Formula & Space group & Case & Method & Mean nearest-neighbour distance [Å] & min. Ta–1NN distance [Å] & Longest Ta–neighbour distance in the first coordination sphere [Å] \\
\hline
TaSi2 & Fddd & +4.5% shear strain between [100] and [001] & DFT-r2SCAN & 2.525 & 2.579 & 3.323 \\